| Crystal | Space group | System | Theory | Remark | Energy relative to the Amm2 structure [meV/atom] |
|---|---|---|---|---|---|
| rhombohedral TiBaO3 | - | - | RPA@r2SCAN | - | 0.060 |
| SnHgSeTe | P4/mmm, tetragonal | - | PET-OMat-S (machine-learned potential) | doubtful: it includes the strain energy of another functional's geometry | -71.73 |
| SnGe | P63/mmc | - | AM05 | doubtful: it includes the strain energy of another functional's geometry | 39.60 |
| Hf2LaKO6 | Amm2, orthorhombic | starting from the monoclinic Cm structure | MACE-MPA-0 (machine-learned potential) | - | 0.00 |
| rhombohedral AgSbTe2 | - | - | HSE06 | doubtful: it includes the strain energy of another functional's geometry | -120.3 |
| NiPdFe | Imm2, orthorhombic | - | LDA | doubtful: it includes the strain energy of another functional's geometry | -9.00 |